Calculated properties

monoclinic TiMnSm2O6 (P2_1/c, monoclinic)
functional: r²SCAN+U
C44: 103 GPa
C55: 81.0 GPa
C66: 70.5 GPa
C15: -0.6 GPa
C25: -8.9 GPa
C35: 11.8 GPa